DFT results

clean Co(0001) surface, surface Co atom (bonded to 9 Co, and to Ti of the adsorbate; 0.1 Å below the adsorbate-free surface's top heavy atom; one of 2 alike) beside the adsorbed product of the step TiCl3* → TiCl2* + Cl* (earlier: TiCl4 dissociates at its bond to Cl), surface concentration Γ = 1.19 nm⁻²; RPBE ΔSCF on r²SCAN+rVV10 geometries (remark: its lab check passed, but had no case like this; the product may have lower forms; about the mean of a spin-split line); Co 2p3/2 relative binding energy (substrate line set to zero): 0.08 eV
clean W(110) surface, Co atom (in C11H10Co2O5; bonded to 5 C and Co, and to W of the surface) of the adsorbed product of the step CCTBA → CO* + C11H10Co2O5* (CCTBA dissociates at its Co-C bond), surface concentration Γ = 0.88 nm⁻²; RPBE ΔSCF on r²SCAN+rVV10 geometries (remark: not checked against measurements; the product may have lower forms; less sure for a transition metal in a compound); core-level Co 2p3/2 binding-energy shift (relative to Co bonded to 5 C and Co in gaseous CCTBA, after adding the adsorbate-free surface's work function): -2.70 eV